Relaxed structures from a DFT study of Pd at the Σ7 (0001) twist grain boundary in hcp Ru

They can include metastable forms and reference structures, such as a clean host or a free molecule. Learned potentials proposed many of the starting structures, and made any amorphous part.

A periodic cell (PdRu251), relaxed in r2SCAN with the first 42 atoms held:
252
Lattice="12.3917 0 0 -6.1959 10.7316 0 0 0 25.8435" pbc="T T T"
Ru 8.261 0 1.094
Ru 2.065 3.577 1.094
Ru -4.131 7.154 1.094
Ru 5.596 0.525 1.155
Ru 2.943 1.006 1.155
Ru 0.365 1.547 1.186
Ru 10.049 2.046 1.155
Ru 7.354 2.487 1.186
Ru 4.674 3.119 1.186
Ru -0.6 4.102 1.155
Ru 9.139 4.584 1.155
Ru 6.561 5.124 1.186
Ru 3.853 5.623 1.155
Ru 1.158 6.065 1.186
Ru -1.523 6.697 1.186
Ru 5.596 7.679 1.155
Ru 2.943 8.161 1.155
Ru 0.365 8.702 1.186
Ru -2.343 9.2 1.155
Ru -5.039 9.642 1.186
Ru 4.674 10.274 1.186
Ru 4.131 0 24.749
Ru 6.796 0.525 24.688
Ru 9.449 1.006 24.688
Ru -0.365 1.547 24.658
Ru 2.343 2.046 24.688
Ru 5.038 2.487 24.658
Ru 7.718 3.119 24.658
Ru -2.065 3.577 24.749
Ru 0.6 4.102 24.688
Ru 3.253 4.584 24.688
Ru 5.831 5.124 24.658
Ru 8.539 5.623 24.688
Ru -1.158 6.065 24.658
Ru 1.522 6.697 24.658
Ru 4.131 7.154 24.749
Ru 6.796 7.679 24.688
Ru -2.943 8.161 24.688
Ru -0.365 8.702 24.658
Ru 2.343 9.2 24.688
Ru 5.038 9.642 24.658
Ru -4.674 10.274 24.658
Ru 4.129 0 3.298
Ru 1.484 0.494 3.26
Ru 11.22 1.039 3.254
Ru 8.563 1.527 3.256
Ru 5.881 2.045 3.254
Ru 3.236 2.551 3.254
Ru 0.59 3.077 3.255
Ru -2.066 3.578 3.298
Ru 7.681 4.072 3.255
Ru 5.026 4.617 3.26
Ru 2.368 5.105 3.255
Ru -0.316 5.623 3.26
Ru -2.96 6.129 3.256
Ru 6.786 6.653 3.256
Ru 4.13 7.155 3.298
Ru 1.484 7.649 3.253
Ru -1.172 8.194 3.255
Ru -3.829 8.682 3.256
Ru 5.881 9.198 3.255
Ru 3.235 9.707 3.255
Ru 0.591 10.231 3.256
Ru 8.261 0 5.364
Ru 5.606 0.509 5.381
Ru 2.955 1.019 5.38
Ru 0.296 1.532 5.39
Ru 10.029 2.045 5.381
Ru 7.372 2.55 5.391
Ru 4.721 3.068 5.389
Ru 2.065 3.577 5.365
Ru -0.596 4.086 5.38
Ru 9.149 4.6 5.38
Ru 6.496 5.111 5.395
Ru 3.836 5.628 5.38
Ru 1.178 6.132 5.39
Ru -1.478 6.648 5.394
Ru -4.131 7.155 5.364
Ru 5.605 7.663 5.38
Ru 2.952 8.178 5.381
Ru 0.302 8.687 5.391
Ru -2.363 9.201 5.38
Ru -5.018 9.705 5.394
Ru 4.717 10.227 5.391
Ru 1.476 0.508 7.535
Ru 11.211 1.027 7.528
Ru 8.552 1.533 7.544
Ru 5.895 2.044 7.528
Ru 3.248 2.55 7.501
Ru 0.582 3.066 7.501
Ru 7.675 4.084 7.531
Ru 5.016 4.604 7.535
Ru 2.361 5.117 7.501
Ru -0.301 5.622 7.535
Ru -2.955 6.133 7.541
Ru 6.786 6.646 7.541
Ru 1.477 7.663 7.528
Ru -1.18 8.184 7.53
Ru -3.836 8.685 7.541
Ru 5.892 9.197 7.53
Ru 3.244 9.713 7.544
Ru 0.59 10.219 7.544
Ru 4.131 -0.001 7.556
Ru 10.323 3.577 7.556
Ru 4.129 7.157 7.556
Ru 8.26 0.001 9.624
Pd 2.064 3.578 9.632
Ru -4.132 7.155 9.625
Ru 5.603 0.504 9.668
Ru 2.966 1.013 9.668
Ru 0.298 1.529 9.669
Ru 10.024 2.05 9.667
Ru 7.355 2.539 9.669
Ru 4.721 3.073 9.669
Ru -0.608 4.08 9.669
Ru 9.165 4.601 9.667
Ru 6.513 5.114 9.666
Ru 3.835 5.641 9.668
Ru 1.173 6.131 9.669
Ru -1.491 6.662 9.666
Ru 5.596 7.649 9.667
Ru 2.957 8.179 9.668
Ru 0.317 8.679 9.669
Ru -2.372 9.215 9.666
Ru -5.026 9.688 9.665
Ru 4.715 10.246 9.669
Ru 1.515 0.451 11.729
Ru 11.23 1.089 11.742
Ru 5.831 2.031 11.742
Ru 7.716 4.039 11.734
Ru 5.045 4.667 11.729
Ru -0.372 5.617 11.73
Ru 1.52 7.615 11.742
Ru -1.163 8.243 11.735
Ru 5.832 9.184 11.735
Ru 4.127 0 11.832
Ru 8.53 1.532 11.767
Ru 3.254 2.559 11.806
Ru 0.586 3.057 11.806
Ru -2.066 3.58 11.833
Ru 2.351 5.118 11.806
Ru -2.942 6.151 11.769
Ru 6.795 6.627 11.769
Ru 4.13 7.153 11.833
Ru -3.859 8.688 11.769
Ru 3.254 9.732 11.767
Ru 0.602 10.202 11.767
Ru 8.262 0 14.017
Ru 2.066 3.577 14.027
Ru -4.13 7.154 14.017
Ru 10.872 0.454 14.111
Ru 1.162 1.086 14.108
Ru 3.858 1.534 14.076
Ru 6.565 2.031 14.11
Ru 9.139 2.569 14.079
Ru -0.599 3.045 14.077
Ru 4.675 4.038 14.108
Ru 7.354 4.663 14.109
Ru -2.341 5.106 14.08
Ru 0.363 5.604 14.107
Ru 2.94 6.148 14.077
Ru 5.596 6.628 14.081
Ru -1.519 7.612 14.109
Ru 1.155 8.243 14.111
Ru 3.855 8.686 14.079
Ru 6.56 9.184 14.109
Ru -3.251 9.724 14.08
Ru -0.599 10.203 14.079
Ru 6.788 0.5 16.179
Ru 9.434 1.025 16.179
Ru -0.312 1.532 16.178
Ru 2.372 2.049 16.181
Ru 5.027 2.539 16.178
Ru 7.683 3.082 16.179
Ru 10.325 3.577 16.224
Ru 0.591 4.076 16.181
Ru 3.238 4.605 16.181
Ru 5.882 5.111 16.177
Ru 8.566 5.627 16.18
Ru -1.17 6.114 16.177
Ru 1.486 6.658 16.178
Ru 4.134 7.157 16.224
Ru 6.789 7.655 16.18
Ru -2.958 8.18 16.18
Ru -0.313 8.687 16.18
Ru 2.37 9.204 16.179
Ru 5.027 9.692 16.179
Ru -4.708 10.236 16.177
Ru -2.062 10.728 16.224
Ru 8.262 -0.001 18.287
Ru 10.913 0.504 18.315
Ru 1.178 1.026 18.316
Ru 3.835 1.53 18.304
Ru 6.498 2.043 18.315
Ru 9.149 2.553 18.304
Ru -0.591 3.067 18.304
Ru 2.066 3.576 18.288
Ru 4.717 4.082 18.316
Ru 7.373 4.604 18.315
Ru -2.361 5.108 18.305
Ru 0.302 5.62 18.316
Ru 2.953 6.131 18.303
Ru 5.605 6.644 18.306
Ru -4.13 7.154 18.288
Ru -1.479 7.658 18.315
Ru 1.178 8.181 18.315
Ru 3.834 8.685 18.305
Ru 6.498 9.197 18.315
Ru -3.243 9.708 18.305
Ru -0.59 10.222 18.305
Ru 4.131 -0.001 20.481
Ru 6.788 0.509 20.463
Ru 9.439 1.022 20.464
Ru -0.301 1.533 20.453
Ru 2.363 2.046 20.464
Ru 5.019 2.549 20.453
Ru 7.675 3.071 20.453
Ru -2.065 3.576 20.481
Ru 0.592 4.085 20.464
Ru 3.243 4.6 20.465
Ru 5.895 5.11 20.452
Ru 8.558 5.623 20.464
Ru -1.177 6.126 20.453
Ru 1.479 6.649 20.453
Ru 4.131 7.154 20.481
Ru 6.788 7.663 20.463
Ru -2.952 8.177 20.464
Ru -0.301 8.687 20.453
Ru 2.363 9.2 20.463
Ru 5.02 9.704 20.453
Ru -4.716 10.226 20.452
Ru 8.261 -0.001 22.546
Ru 2.065 3.576 22.547
Ru -4.131 7.154 22.547
Ru 10.906 0.494 22.589
Ru 1.171 1.038 22.59
Ru 3.827 1.526 22.588
Ru 6.51 2.043 22.589
Ru 9.155 2.551 22.588
Ru -0.592 3.075 22.588
Ru 4.71 4.071 22.59
Ru 7.366 4.615 22.59
Ru -2.369 5.103 22.588
Ru 0.314 5.62 22.59
Ru 2.959 6.128 22.588
Ru 5.604 6.652 22.588
Ru -1.486 7.648 22.59
Ru 1.17 8.193 22.589
Ru 3.827 8.68 22.588
Ru 6.51 9.197 22.59
Ru -3.237 9.705 22.588
Ru -0.592 10.23 22.588

A periodic cell (PdRu251), relaxed in r2SCAN with the first 42 atoms held:
252
Lattice="12.3917 0 0 -6.1959 10.7316 0 0 0 25.8435" pbc="T T T"
Ru 8.261 0 1.094
Ru 2.065 3.577 1.094
Ru -4.131 7.154 1.094
Ru 5.596 0.525 1.155
Ru 2.943 1.006 1.155
Ru 0.365 1.547 1.186
Ru 10.049 2.046 1.155
Ru 7.354 2.487 1.186
Ru 4.674 3.119 1.186
Ru -0.6 4.102 1.155
Ru 9.139 4.584 1.155
Ru 6.561 5.124 1.186
Ru 3.853 5.623 1.155
Ru 1.158 6.065 1.186
Ru -1.523 6.697 1.186
Ru 5.596 7.679 1.155
Ru 2.943 8.161 1.155
Ru 0.365 8.702 1.186
Ru -2.343 9.2 1.155
Ru -5.039 9.642 1.186
Ru 4.674 10.274 1.186
Ru 4.131 0 24.749
Ru 6.796 0.525 24.688
Ru 9.449 1.006 24.688
Ru -0.365 1.547 24.658
Ru 2.343 2.046 24.688
Ru 5.038 2.487 24.658
Ru 7.718 3.119 24.658
Ru -2.065 3.577 24.749
Ru 0.6 4.102 24.688
Ru 3.253 4.584 24.688
Ru 5.831 5.124 24.658
Ru 8.539 5.623 24.688
Ru -1.158 6.065 24.658
Ru 1.522 6.697 24.658
Ru 4.131 7.154 24.749
Ru 6.796 7.679 24.688
Ru -2.943 8.161 24.688
Ru -0.365 8.702 24.658
Ru 2.343 9.2 24.688
Ru 5.038 9.642 24.658
Ru -4.674 10.274 24.658
Ru 4.131 0.003 3.299
Ru 1.487 0.497 3.254
Ru 11.222 1.042 3.255
Ru 8.565 1.529 3.261
Ru 5.883 2.046 3.254
Ru 3.237 2.554 3.256
Ru 0.592 3.079 3.256
Ru -2.065 3.58 3.299
Ru 7.682 4.075 3.254
Ru 5.026 4.619 3.254
Ru 2.369 5.108 3.256
Ru -0.312 5.624 3.259
Ru -2.958 6.131 3.255
Ru 6.787 6.655 3.259
Ru 4.132 7.157 3.299
Ru 1.487 7.651 3.255
Ru -1.17 8.197 3.254
Ru -3.828 8.685 3.256
Ru 5.882 9.2 3.255
Ru 3.237 9.709 3.256
Ru 0.593 10.233 3.256
Ru 8.265 0.006 5.366
Ru 5.609 0.514 5.38
Ru 2.956 1.027 5.381
Ru 0.306 1.538 5.394
Ru 10.036 2.047 5.383
Ru 7.373 2.552 5.391
Ru 4.72 3.075 5.392
Ru 2.068 3.582 5.363
Ru -0.585 4.089 5.381
Ru 9.152 4.604 5.383
Ru 6.496 5.115 5.391
Ru 3.839 5.628 5.38
Ru 1.179 6.131 5.394
Ru -1.474 6.659 5.389
Ru -4.127 7.163 5.363
Ru 5.609 7.666 5.382
Ru 2.956 8.181 5.38
Ru 0.305 8.692 5.391
Ru -2.359 9.207 5.382
Ru -5.016 9.707 5.392
Ru 4.72 10.232 5.391
Ru 1.484 0.511 7.531
Ru 11.221 1.033 7.528
Ru 8.557 1.54 7.545
Ru 5.898 2.051 7.529
Ru 3.245 2.564 7.543
Ru 0.598 3.077 7.537
Ru -2.055 3.579 7.526
Ru 7.67 4.085 7.495
Ru 5.022 4.612 7.529
Ru 2.368 5.117 7.541
Ru -0.299 5.631 7.532
Ru -2.943 6.152 7.504
Ru 6.791 6.651 7.545
Ru 1.484 7.668 7.529
Ru -1.173 8.194 7.527
Ru -3.831 8.695 7.537
Ru 5.896 9.206 7.529
Ru 3.247 9.716 7.54
Ru 0.595 10.229 7.542
Ru 4.137 0.012 7.56
Ru 4.134 7.162 7.558
Ru 8.268 0.006 9.624
Ru 2.062 3.587 9.623
Ru -4.122 7.179 9.621
Ru 5.616 0.521 9.67
Ru 2.966 1.037 9.665
Ru 0.321 1.546 9.669
Ru 10.042 2.045 9.664
Ru 7.359 2.543 9.678
Ru 4.719 3.091 9.67
Ru -0.572 4.078 9.663
Pd 9.168 4.613 9.672
Ru 6.508 5.119 9.673
Ru 3.844 5.632 9.668
Ru 1.179 6.127 9.665
Ru -1.473 6.69 9.667
Ru 5.606 7.667 9.665
Ru 2.965 8.19 9.666
Ru 0.313 8.692 9.667
Ru -2.364 9.215 9.668
Ru -5.016 9.694 9.667
Ru 4.715 10.255 9.668
Ru 1.531 0.468 11.733
Ru 11.244 1.1 11.742
Ru 5.838 2.043 11.746
Ru 5.047 4.681 11.744
Ru -0.353 5.621 11.724
Ru 1.528 7.621 11.736
Ru -1.151 8.263 11.74
Ru 5.837 9.197 11.736
Ru 4.139 0.015 11.827
Ru 8.552 1.538 11.759
Ru 3.257 2.58 11.768
Ru 0.601 3.068 11.77
Ru 7.719 4.046 11.783
Ru 2.348 5.12 11.764
Ru -2.933 6.191 11.809
Ru 6.796 6.651 11.757
Ru 4.137 7.161 11.829
Ru -3.855 8.699 11.768
Ru 3.259 9.736 11.77
Ru 0.607 10.215 11.768
Ru -2.034 3.565 11.887
Ru 2.061 3.566 14.018
Ru 8.262 7.14 14.012
Ru 2.062 10.719 14.018
Ru 10.862 0.439 14.11
Ru 1.151 1.072 14.109
Ru 3.844 1.522 14.079
Ru 6.555 2.013 14.115
Ru 9.13 2.555 14.083
Ru -0.608 3.031 14.074
Ru 4.666 4.021 14.111
Ru 7.335 4.641 14.116
Ru -2.352 5.095 14.082
Ru 0.356 5.592 14.103
Ru 2.938 6.137 14.079
Ru 5.588 6.612 14.076
Ru -1.532 7.592 14.105
Ru 1.15 8.229 14.11
Ru 3.847 8.675 14.08
Ru 6.553 9.168 14.111
Ru -3.256 9.714 14.079
Ru -0.608 10.191 14.077
Ru 6.782 0.487 16.181
Ru 9.428 1.014 16.18
Ru -0.319 1.52 16.181
Ru 2.362 2.04 16.178
Ru 5.019 2.526 16.179
Ru 7.677 3.07 16.182
Ru 10.322 3.565 16.226
Ru 0.586 4.067 16.18
Ru 3.231 4.592 16.177
Ru 5.874 5.102 16.183
Ru 8.557 5.616 16.183
Ru -1.175 6.102 16.177
Ru 1.479 6.648 16.176
Ru 4.127 7.144 16.221
Ru 6.781 7.643 16.183
Ru -2.964 8.168 16.177
Ru -0.32 8.677 16.179
Ru 2.363 9.194 16.178
Ru 5.021 9.681 16.179
Ru -4.715 10.225 16.177
Ru -2.069 10.721 16.22
Ru 10.909 0.496 18.318
Ru 1.173 1.018 18.314
Ru 3.829 1.522 18.303
Ru 6.493 2.034 18.316
Ru 9.145 2.545 18.306
Ru -0.594 3.058 18.304
Ru 2.061 3.569 18.287
Ru 4.712 4.074 18.315
Ru 7.368 4.596 18.318
Ru -2.366 5.099 18.306
Ru 0.297 5.612 18.317
Ru 2.948 6.123 18.303
Ru 5.6 6.637 18.306
Ru 8.257 7.147 18.287
Ru -1.483 7.651 18.314
Ru 1.172 8.172 18.314
Ru 3.829 8.676 18.304
Ru 6.494 9.189 18.316
Ru -3.247 9.7 18.304
Ru -0.596 10.213 18.304
Ru 2.061 10.722 18.288
Ru 6.785 0.503 20.464
Ru 9.436 1.017 20.464
Ru -0.304 1.527 20.453
Ru 2.36 2.041 20.463
Ru 5.016 2.544 20.453
Ru 7.672 3.066 20.452
Ru 10.324 3.572 20.481
Ru 0.59 4.081 20.463
Ru 3.241 4.595 20.464
Ru 5.891 5.105 20.453
Ru 8.556 5.618 20.463
Ru -1.179 6.122 20.452
Ru 1.477 6.644 20.453
Ru 4.128 7.149 20.481
Ru 6.785 7.658 20.463
Ru -2.955 8.172 20.464
Ru -0.304 8.682 20.453
Ru 2.359 9.195 20.463
Ru 5.016 9.698 20.454
Ru -4.719 10.22 20.452
Ru -2.068 10.726 20.48
Ru 2.063 3.574 22.547
Ru 8.26 7.151 22.546
Ru 2.063 10.728 22.547
Ru 10.905 0.492 22.59
Ru 1.169 1.036 22.59
Ru 3.825 1.523 22.588
Ru 6.509 2.04 22.59
Ru 9.153 2.548 22.588
Ru -0.593 3.073 22.587
Ru 4.708 4.069 22.589
Ru 7.365 4.613 22.59
Ru -2.37 5.101 22.588
Ru 0.313 5.617 22.59
Ru 2.957 6.125 22.588
Ru 5.603 6.65 22.588
Ru -1.487 7.646 22.589
Ru 1.169 8.19 22.59
Ru 3.825 8.678 22.588
Ru 6.509 9.194 22.589
Ru -3.239 9.703 22.589
Ru -0.593 10.227 22.588

A periodic cell (PdRu251), relaxed in r2SCAN with the first 42 atoms held:
252
Lattice="12.3917 0 0 -6.1959 10.7316 0 0 0 25.8435" pbc="T T T"
Ru 8.261 0 1.094
Ru 2.065 3.577 1.094
Ru -4.131 7.154 1.094
Ru 5.596 0.525 1.155
Ru 2.943 1.006 1.155
Ru 0.365 1.547 1.186
Ru 10.049 2.046 1.155
Ru 7.354 2.487 1.186
Ru 4.674 3.119 1.186
Ru -0.6 4.102 1.155
Ru 9.139 4.584 1.155
Ru 6.561 5.124 1.186
Ru 3.853 5.623 1.155
Ru 1.158 6.065 1.186
Ru -1.523 6.697 1.186
Ru 5.596 7.679 1.155
Ru 2.943 8.161 1.155
Ru 0.365 8.702 1.186
Ru -2.343 9.2 1.155
Ru -5.039 9.642 1.186
Ru 4.674 10.274 1.186
Ru 4.131 0 24.749
Ru 6.796 0.525 24.688
Ru 9.449 1.006 24.688
Ru -0.365 1.547 24.658
Ru 2.343 2.046 24.688
Ru 5.038 2.487 24.658
Ru 7.718 3.119 24.658
Ru -2.065 3.577 24.749
Ru 0.6 4.102 24.688
Ru 3.253 4.584 24.688
Ru 5.831 5.124 24.658
Ru 8.539 5.623 24.688
Ru -1.158 6.065 24.658
Ru 1.522 6.697 24.658
Ru 4.131 7.154 24.749
Ru 6.796 7.679 24.688
Ru -2.943 8.161 24.688
Ru -0.365 8.702 24.658
Ru 2.343 9.2 24.688
Ru 5.038 9.642 24.658
Ru -4.674 10.274 24.658
Ru 4.132 0.005 3.302
Ru 1.487 0.497 3.254
Ru 11.222 1.043 3.254
Ru 8.565 1.532 3.256
Ru 5.882 2.046 3.254
Ru 3.236 2.554 3.257
Ru 0.592 3.08 3.256
Ru -2.065 3.582 3.299
Ru 7.683 4.076 3.258
Ru 5.025 4.621 3.255
Ru 2.368 5.109 3.26
Ru -0.314 5.625 3.254
Ru -2.959 6.132 3.256
Ru 6.789 6.657 3.255
Ru 4.131 7.158 3.298
Ru 1.486 7.652 3.255
Ru -1.171 8.198 3.255
Ru -3.827 8.686 3.256
Ru 5.881 9.202 3.255
Ru 3.237 9.71 3.256
Ru 0.592 10.234 3.256
Ru 8.264 0.007 5.365
Ru 5.61 0.512 5.381
Ru 2.951 1.027 5.381
Ru 0.304 1.539 5.394
Ru 10.032 2.053 5.38
Ru 7.379 2.554 5.391
Ru 4.719 3.078 5.392
Ru 2.064 3.584 5.365
Ru -0.588 4.093 5.38
Ru 9.15 4.606 5.382
Ru 6.503 5.123 5.389
Ru 3.836 5.636 5.38
Ru 1.18 6.131 5.394
Ru -1.476 6.656 5.391
Ru -4.128 7.161 5.364
Ru 5.607 7.671 5.381
Ru 2.955 8.182 5.38
Ru 0.304 8.695 5.393
Ru -2.358 9.209 5.383
Ru -5.015 9.71 5.392
Ru 4.719 10.234 5.391
Ru 1.481 0.515 7.528
Ru 11.215 1.04 7.532
Ru 8.562 1.543 7.539
Ru 5.906 2.047 7.493
Ru 3.235 2.562 7.508
Ru 0.59 3.078 7.539
Ru 7.676 4.093 7.532
Ru 5.024 4.629 7.493
Ru 2.365 5.12 7.544
Ru -0.299 5.633 7.529
Ru -2.949 6.144 7.54
Ru 6.791 6.659 7.539
Ru 1.48 7.672 7.531
Ru -1.174 8.194 7.53
Ru -3.83 8.696 7.542
Ru 5.899 9.212 7.532
Ru 3.247 9.718 7.543
Ru 0.594 10.234 7.541
Ru 4.134 0.013 7.565
Ru -2.062 3.589 7.558
Ru 4.131 7.166 7.556
Ru 8.266 0.016 9.624
Ru 2.053 3.587 9.623
Ru -4.13 7.163 9.622
Ru 5.618 0.508 9.678
Ru 2.952 1.033 9.671
Ru 0.32 1.546 9.67
Ru 10.019 2.064 9.667
Ru 7.385 2.547 9.672
Pd 4.715 3.107 9.659
Ru -0.578 4.09 9.667
Ru 9.164 4.621 9.662
Ru 6.522 5.142 9.671
Ru 3.832 5.657 9.674
Ru 1.173 6.13 9.667
Ru -1.48 6.675 9.667
Ru 5.607 7.673 9.668
Ru 2.968 8.187 9.665
Ru 0.317 8.713 9.67
Ru -2.36 9.216 9.668
Ru -5.013 9.715 9.667
Ru 4.714 10.252 9.666
Ru 1.526 0.476 11.742
Ru 11.234 1.105 11.738
Ru 7.731 4.061 11.728
Ru -0.357 5.627 11.738
Ru 1.522 7.632 11.734
Ru -1.153 8.262 11.741
Ru 5.841 9.21 11.735
Ru 4.136 0.008 11.827
Ru 8.545 1.548 11.77
Ru 5.844 2.057 11.773
Ru 3.257 2.597 11.815
Ru 0.601 3.068 11.77
Ru -2.059 3.592 11.828
Ru 5.059 4.721 11.78
Ru 2.34 5.125 11.762
Ru -2.934 6.166 11.771
Ru 6.805 6.654 11.764
Ru 4.132 7.173 11.831
Ru -3.845 8.701 11.766
Ru 3.262 9.74 11.768
Ru 0.601 10.224 11.773
Ru 2.063 3.564 14.01
Ru 8.261 7.14 14.019
Ru 2.065 10.714 14.017
Ru 10.866 0.44 14.108
Ru 1.149 1.067 14.113
Ru 3.843 1.51 14.085
Ru 6.553 1.997 14.113
Ru 9.137 2.557 14.082
Ru -0.61 3.034 14.078
Ru 4.66 4.004 14.111
Ru 7.349 4.639 14.108
Ru -2.352 5.095 14.079
Ru 0.358 5.588 14.113
Ru 2.936 6.135 14.084
Ru 5.582 6.601 14.063
Ru -1.529 7.592 14.107
Ru 1.151 8.222 14.111
Ru 3.848 8.674 14.079
Ru 6.552 9.164 14.111
Ru -3.257 9.707 14.083
Ru -0.608 10.186 14.081
Ru 6.784 0.482 16.185
Ru 9.429 1.011 16.179
Ru -0.32 1.52 16.18
Ru 2.361 2.037 16.183
Ru 5.021 2.521 16.18
Ru 7.679 3.067 16.179
Ru 10.322 3.563 16.221
Ru 0.585 4.063 16.184
Ru 3.231 4.589 16.179
Ru 5.876 5.094 16.178
Ru 8.557 5.613 16.178
Ru -1.176 6.1 16.179
Ru 1.48 6.644 16.179
Ru 4.128 7.139 16.218
Ru 6.781 7.637 16.178
Ru -2.963 8.165 16.179
Ru -0.319 8.673 16.181
Ru 2.364 9.19 16.179
Ru 5.021 9.677 16.178
Ru -4.715 10.221 16.178
Ru -2.07 10.715 16.224
Ru 10.908 0.493 18.315
Ru 1.172 1.015 18.316
Ru 3.829 1.519 18.305
Ru 6.494 2.031 18.316
Ru 9.144 2.542 18.305
Ru -0.596 3.056 18.306
Ru 2.061 3.566 18.288
Ru 4.713 4.07 18.316
Ru 7.368 4.592 18.316
Ru -2.367 5.097 18.303
Ru 0.297 5.609 18.315
Ru 2.949 6.12 18.305
Ru 5.601 6.632 18.303
Ru 8.257 7.143 18.287
Ru -1.484 7.647 18.315
Ru 1.173 8.17 18.315
Ru 3.83 8.673 18.303
Ru 6.493 9.185 18.315
Ru -3.248 9.697 18.305
Ru -0.595 10.21 18.307
Ru 2.062 10.719 18.288
Ru 6.785 0.502 20.464
Ru 9.437 1.015 20.464
Ru -0.304 1.526 20.453
Ru 2.359 2.039 20.464
Ru 5.016 2.542 20.453
Ru 7.673 3.065 20.453
Ru 10.324 3.57 20.48
Ru 0.589 4.079 20.464
Ru 3.241 4.593 20.463
Ru 5.892 5.103 20.454
Ru 8.555 5.616 20.463
Ru -1.18 6.119 20.453
Ru 1.477 6.642 20.452
Ru 4.128 7.147 20.48
Ru 6.785 7.656 20.463
Ru -2.955 8.17 20.464
Ru -0.304 8.68 20.454
Ru 2.36 9.193 20.464
Ru 5.017 9.696 20.452
Ru -4.72 10.219 20.453
Ru -2.068 10.724 20.481
Ru 2.063 3.573 22.546
Ru 8.259 7.15 22.547
Ru 2.064 10.727 22.547
Ru 10.904 0.49 22.589
Ru 1.169 1.035 22.59
Ru 3.826 1.523 22.588
Ru 6.508 2.039 22.589
Ru 9.153 2.547 22.589
Ru -0.593 3.072 22.588
Ru 4.708 4.068 22.59
Ru 7.365 4.612 22.59
Ru -2.371 5.1 22.588
Ru 0.313 5.617 22.59
Ru 2.957 6.124 22.589
Ru 5.602 6.649 22.587
Ru -1.487 7.645 22.59
Ru 1.169 8.189 22.59
Ru 3.826 8.677 22.588
Ru 6.508 9.194 22.589
Ru -3.239 9.701 22.589
Ru -0.593 10.226 22.588
